Calculated properties

When the Y-Sc-Au compound YSc2Au6 [#12] is calculated with DFT (r2SCAN), the reflectance (450 nm) is 47 %, the reflectance (550 nm) is 49 %, the reflectance (633 nm) is 50 % and the reflectance (650 nm) is 50 %.
We ran DFT (r2SCAN) on SrCaMgZn [F-43m] and found that its reflectance (450 nm) is 59 %, its reflectance (550 nm) is 62 %, its reflectance (633 nm) is 58 % and its reflectance (650 nm) is 57 %.
We ran DFT (r2SCAN) on the Ca-Mg-Rh compound CaMg3Rh2 [#191] and found that its reflectance (450 nm) is 50 %, its reflectance (550 nm) is 51 %, its reflectance (633 nm) is 52 % and its reflectance (650 nm) is 53 %.
When Zr2ZnAs (zirconium zinc arsenide) [#38] is calculated with DFT (r2SCAN), the reflectance (450 nm) is 43 %, the reflectance (550 nm) is 41 %, the reflectance (633 nm) is 48 % and the reflectance (650 nm) is 49 %.
We ran DFT (r2SCAN) on Rh3GaB [P63/mmc] and found that its reflectance (450 nm) is 50 %, its reflectance (550 nm) is 59 %, its reflectance (633 nm) is 62 % and its reflectance (650 nm) is 62 %.
We ran DFT (r2SCAN) on Ca2Pd3Si2 [C2/m] and found that its reflectance (450 nm) is 39 %, its reflectance (550 nm) is 45 %, its reflectance (633 nm) is 53 % and its reflectance (650 nm) is 55 %.
When NbMnP (niobium manganese phosphide) [#189] is calculated with DFT (r2SCAN), the reflectance (450 nm) is 52 %, the reflectance (550 nm) is 54 %, the reflectance (633 nm) is 57 % and the reflectance (650 nm) is 57 %.
We ran DFT (r2SCAN) on the Zr-Nb-Co compound ZrNb2Co [#11] and found that its reflectance (450 nm) is 56 %, its reflectance (550 nm) is 62 %, its reflectance (633 nm) is 65 % and its reflectance (650 nm) is 64 %.